Computed values

MN12-L run on YB6 (space group Pm-3m) finished: electronic density of states near the Fermi level (within about 0.4 eV) = 0.123 states/eV per atom
r²SCAN+D3(BJ) run on Hf2Mo3Si (space group P63/mmc) finished: electronic density of states near the Fermi level (within about 0.4 eV) = 0.665 states/eV per atom
DFT (PBEsol) run on orthorhombic VHfO4 (space group #26) finished: electronic density of states near the Fermi level (within about 0.4 eV) = 0.222 states/eV per atom, spin polarization ratio near the Fermi energy = 80.89 %, maximum local spin moment = 0.989 μ_B
DFT-LDA run on MgHfRh4Zn2 (space group P4/mmm), neutral Hf vacancy, 32-atom cell finished: electronic density of states near the Fermi level (within about 0.4 eV) = 0.592 states/eV per atom
r2SCAN meta-GGA run on trigonal CoTi6S2 (space group #157), Co_Ti^× defect (11-fold site), supercell of 27 atoms finished: electronic density of states near the Fermi level (within about 0.4 eV) = 0.748 states/eV per atom
r2SCAN meta-GGA run on monoclinic Sc4PAsSb2 (space group #10), As_i^× defect, supercell of 32 atoms finished: electronic density of states near the Fermi level (within about 0.4 eV) = 0.286 states/eV per atom
r²SCAN+rVV10 run on hexagonal GaTi3N2 (space group #194), Zr_Ti defect (3-fold site), on 1 of 24 sublattice sites finished: electronic density of states near the Fermi level (within about 0.4 eV) = 0.470 states/eV per atom
DFT (PBEsol) run on LaPd8Ni4 (space group I4/mmm), neutral Ni vacancy, 26-atom cell (remark: doubtful: it relaxed to a cell whose proportions differ from the given one's by over 8%) finished: electronic density of states near the Fermi level (within about 0.4 eV) = 1.312 states/eV per atom, spin polarization ratio near the Fermi energy = -36.66 %, total spin magnetic moment of the cell = 7.21 μ_B, maximum local spin moment = 0.747 μ_B
r2SCAN meta-GGA run on NaMo6Se8 (space group R-3), neutral Mo vacancy, 30-atom cell finished: electronic density of states near the Fermi level (within about 0.4 eV) = 0.465 states/eV per atom
DFT-LDA run on tetragonal Ti5Se4 (space group #87), Sr_Ti defect (12-fold site), on 1 of 15 sublattice sites finished: electronic density of states near the Fermi level (within about 0.4 eV) = 0.866 states/eV per atom
HSE06 hybrid DFT run on monoclinic ordered Zr0.625Ti0.375N (space group #10), V_Ti^× defect (site 3 of 3), supercell of 32 atoms finished: electronic density of states near the Fermi level (within about 0.4 eV) = 0.263 states/eV per atom
MS-PBEl run on orthorhombic Hf4C3O (space group #65), C_i^× defect, supercell of 32 atoms finished: electronic density of states near the Fermi level (within about 0.4 eV) = 0.211 states/eV per atom
DFT (PBEsol) run on trigonal ScBaP2O8 (space group #164) finished: electronic density of states near the Fermi level (within about 0.4 eV) = 0.659 states/eV per atom
DFT (PBEsol) run on PuOsB4 (space group Cmmm), Cu substituting for Os, 1 in 4 (remark: not the ground state) finished: electronic density of states near the Fermi level (within about 0.4 eV) = 0.877 states/eV per atom, spin polarization ratio near the Fermi energy = 77.48 %, total spin magnetic moment of the cell = 17.91 μ_B, maximum local spin moment = 4.175 μ_B
DFT (PBEsol) run on tetragonal NiRu2Nb (space group #123), Ti_Nb defect, on 1 of 8 sublattice sites finished: electronic density of states near the Fermi level (within about 0.4 eV) = 0.851 states/eV per atom
r²SCAN+SOC run on tetragonal Ga6HfSc (space group #123), Hf_Sc^× defect, supercell of 32 atoms (remark: doubtful) finished: electronic density of states near the Fermi level (within about 0.4 eV) = 0.316 states/eV per atom
r2SCAN meta-GGA run on trigonal Pt2Ge (space group #157), Ru_Pt defect (11-fold site), on 1 of 18 sublattice sites finished: electronic density of states near the Fermi level (within about 0.4 eV) = 0.315 states/eV per atom
DFT-LDA run on tetragonal CuSrGe (space group #129) finished: electronic density of states near the Fermi level (within about 0.4 eV) = 0.520 states/eV per atom
HSE06 hybrid DFT run on PtCu3 (space group Pm-3m), Ru substituting for Pt, 1 in 8 finished: electronic density of states near the Fermi level (within about 0.4 eV) = 0.333 states/eV per atom, spin polarization ratio near the Fermi energy = -15.22 %, total spin magnetic moment of the cell = 1.636 μ_B, maximum local spin moment = 1.520 μ_B
BEEF-vdW run on Nb4Rh4As3P (space group Pm) finished: electronic density of states near the Fermi level (within about 0.4 eV) = 0.693 states/eV per atom, alloy formation enthalpy from the Pnma parent compounds NbRhP and NbRhAs = 1.815 meV/atom
DFT (PBEsol) run on orthorhombic V4MgO10 (space group #38) finished: electronic density of states near the Fermi level (within about 0.4 eV) = 0.232 states/eV per atom, spin polarization ratio near the Fermi energy = 82.47 %, maximum local spin moment = 0.531 μ_B
r2SCAN meta-GGA run on HfTaPt2Si2 (space group Pmn21) finished: electronic density of states near the Fermi level (within about 0.4 eV) = 0.430 states/eV per atom, alloy formation enthalpy from the Pnma parent compounds HfPtSi and TaPtSi = 9.721 meV/atom
TM run on orthorhombic AlGa3Au4La2 (space group #21), Ag_Au defect (site 2 of 3), on 1 of 12 sublattice sites finished: electronic density of states near the Fermi level (within about 0.4 eV) = 0.502 states/eV per atom
HSE06 hybrid DFT run on orthorhombic PdPtMg2 (space group #65), Ni_Pt defect, on 1 of 8 sublattice sites finished: electronic density of states near the Fermi level (within about 0.4 eV) = 0.205 states/eV per atom
HSE06 hybrid DFT run on tetragonal NbHfO4 (space group #113), P_O defect (next to 2 Hf and 1 Nb), on 1 of 16 sublattice sites (remark: doubtful: the run may have ended in a false, metastable or unconverged electronic or spin state) finished: electronic density of states near the Fermi level (within about 0.4 eV) = 0.187 states/eV per atom
r2SCAN meta-GGA run on rhombohedral Pt3Ca2Sb (space group #166), Sb_Ca^× defect, supercell of 24 atoms finished: electronic density of states near the Fermi level (within about 0.4 eV) = 0.374 states/eV per atom
r2SCAN meta-GGA run on orthorhombic NiPt2Co (space group #25), V_Co^× defect, supercell of 32 atoms finished: electronic density of states near the Fermi level (within about 0.4 eV) = 0.912 states/eV per atom, spin polarization ratio near the Fermi energy = -59.88 %, total spin magnetic moment of the cell = 27.19 μ_B, maximum local spin moment = 2.216 μ_B
DFT (PBEsol) run on cubic Co (space group #225), Pb_Co defect, on 1 of 27 sublattice sites finished: electronic density of states near the Fermi level (within about 0.4 eV) = 1.088 states/eV per atom, spin polarization ratio near the Fermi energy = -59.66 %, maximum local spin moment = 1.704 μ_B
AM05 run on tetragonal Pd9PtNb2 (space group #123) finished: electronic density of states near the Fermi level (within about 0.4 eV) = 0.533 states/eV per atom
MS-PBEl run on triclinic Bi2Ni4Sb2AsP3 (space group #1) finished: electronic density of states near the Fermi level (within about 0.4 eV) = 0.378 states/eV per atom
DFT (PBEsol) run on hexagonal MoCoP2 (space group #194), Mo_P^× defect, supercell of 32 atoms finished: electronic density of states near the Fermi level (within about 0.4 eV) = 0.393 states/eV per atom
AM05 run on orthorhombic Ga5InSc6 (space group #71), Sc_Ga^× defect (site 2 of 3), supercell of 24 atoms finished: electronic density of states near the Fermi level (within about 0.4 eV) = 0.779 states/eV per atom